Simulation summary

With r2SCAN+rVV10, we obtain for Al(111) slab, initially bare, with O surface coverage of 14.5 atoms per square nanometre (0.83 nm² cell) (remark: from a provisional projection) a mean ICOHP of the intact back bonds to Al before the modification (surface Al bonded to 3 O of the added atoms) of -1.97 eV and a mean ICOHP of the intact back bonds to Al after the modification (surface Al bonded to 3 O of the added atoms) of -1.13 eV.